{"formula": "methyl alcohol adsorbed on an uncovered niobium (110) surface", "case": "undissociated, 0.81 molecules/nm²", "xc": "r²SCAN+rVV10", "remark": "at best metastable, as a reacted form is lower in r2SCAN+rVV10", "shortest O-Nb bond length between adsorbate and surface [angstrom]": 2.41, "largest Δd(C-O) on adsorption [angstrom]": 0.042, "largest Δd(O-H) on adsorption [angstrom]": 0.017, "largest Δd(C-H) on adsorption [angstrom]": -0.006}